Computed values

CaScTaIr2(100) surface in I-4m2, 4.3 Å film by DFT (r2SCAN) => density of electronic states g(E) within roughly 0.2 eV on either side of the Fermi level 0.987 states/eV per atom
ZrWCoSi2 in I-4m2 by rVV10 => density of electronic states g(E) within roughly 0.2 eV on either side of the Fermi level 0.855 states/eV per atom, spin polarization near the Fermi level -32.91 %, max. atomic spin moment ms 0.831 Bohr magnetons
Y3AsS2 in Immm, (100) surface, 5.9 Å film by hybrid DFT (HSE06) => density of electronic states g(E) within roughly 0.2 eV on either side of the Fermi level 0.282 states/eV per atom
Zr2AlSi2(100) surface in Immm, 3.9 Å film by DFT (LDA) => density of electronic states g(E) within roughly 0.2 eV on either side of the Fermi level 0.772 states/eV per atom
orthorhombic Cu2GeSe3(010) surface in Imm2, 11.7 Å film by DFT (LDA) => density of electronic states g(E) within roughly 0.2 eV on either side of the Fermi level 0.118 states/eV per atom
RhPt(101) surface in P4/nmm, 10.2 Å film by rev-vdW-DF2 (remark: doubtful) => density of electronic states g(E) within roughly 0.2 eV on either side of the Fermi level 1.758 states/eV per atom
Pt8Ni in I4/mmm by r²SCAN+rVV10 => density of electronic states g(E) within roughly 0.2 eV on either side of the Fermi level 1.306 states/eV per atom, spin polarization near the Fermi level -34.02 %, max. atomic spin moment ms 1.127 Bohr magnetons
AuAg4, (001) film, about 10 Å thick ({100} on the underlying cubic axes) by hybrid DFT (HSE06) => density of electronic states g(E) within roughly 0.2 eV on either side of the Fermi level 0.225 states/eV per atom
YbTl3, (111)-cut slab, about 8 Å thick, with In for the outermost Tl by DFT (r2SCAN) (remark: doubtful) => density of electronic states g(E) within roughly 0.2 eV on either side of the Fermi level 0.615 states/eV per atom
ScIBr in P21/m, sheet, 1 layer by HSE06+D3(BJ) (remark: doubtful: the cells may differ in a second way, such as a distortion that only some of them made, so their differences needn't come from the stated change) => density of electronic states g(E) within roughly 0.2 eV on either side of the Fermi level 0.555 states/eV per atom
La2HfZrPt2(001) surface in Ibam, 4.7 Å film by r²SCAN+SOC => density of electronic states g(E) within roughly 0.2 eV on either side of the Fermi level 1.164 states/eV per atom
Heusler TiNi2Al(110) surface, 8.2 Å film by DFT (LDA) => density of electronic states g(E) within roughly 0.2 eV on either side of the Fermi level 0.731 states/eV per atom
Sc5Co in C2/m by hybrid DFT (HSE06) => density of electronic states g(E) within roughly 0.2 eV on either side of the Fermi level 0.875 states/eV per atom
Pd5Ni in P4/mmm by DFT (r2SCAN) => density of electronic states g(E) within roughly 0.2 eV on either side of the Fermi level 1.106 states/eV per atom, spin polarization near the Fermi level -63.40 %, max. atomic spin moment ms 1.095 Bohr magnetons
B1 InSe(001) surface, 8.7 Å film by HSE12s => density of electronic states g(E) within roughly 0.2 eV on either side of the Fermi level 0.353 states/eV per atom
Ba6Sr8Ni(0001) surface in R-3, 13.9 Å film by hybrid DFT (HSE06) => density of electronic states g(E) within roughly 0.2 eV on either side of the Fermi level 0.971 states/eV per atom
NbWMo3 in I4mm, (100) surface, 7.9 Å film by hybrid DFT (HSE06) => density of electronic states g(E) within roughly 0.2 eV on either side of the Fermi level 0.685 states/eV per atom
Hf2Ni4ZnGa, (10-10)-cut slab, about 10 Å thick, with Pt for the outermost Ni by DFT (LDA) (remark: doubtful) => density of electronic states g(E) within roughly 0.2 eV on either side of the Fermi level 0.456 states/eV per atom
Cu3SbTe4 in I-42m, (100) surface, 9.0 Å film by HISS (remark: doubtful: the average over energy may be far from the value at the Fermi level itself, and can even change the other way) => density of electronic states g(E) within roughly 0.2 eV on either side of the Fermi level 0.357 states/eV per atom
Ru2Ir2CuAl3 in R-3m by DFT-PBEsol => density of electronic states g(E) within roughly 0.2 eV on either side of the Fermi level 0.675 states/eV per atom, Voigt–Reuss–Hill shear modulus 123.0 GPa, Young's modulus (Voigt–Reuss–Hill average) 314.8 GPa, C11 422.3 GPa, C12 156.8 GPa, C13 136.6 GPa
ScAu3(001) surface in Pmmn, 5.0 Å film by TM (remark: doubtful) => density of electronic states g(E) within roughly 0.2 eV on either side of the Fermi level 0.491 states/eV per atom
YSc2N(11-20) surface in R-3m, 6.5 Å film by DFT (r2SCAN) => density of electronic states g(E) within roughly 0.2 eV on either side of the Fermi level 1.161 states/eV per atom
Ti2Pt3(001) surface in Cmcm, 6.9 Å film by hybrid DFT (HSE06) => density of electronic states g(E) within roughly 0.2 eV on either side of the Fermi level 0.452 states/eV per atom
Rb2TaCl6(111) surface in Fm-3m, 5.7 Å film by DFT (LDA) => density of electronic states g(E) within roughly 0.2 eV on either side of the Fermi level 1.177 states/eV per atom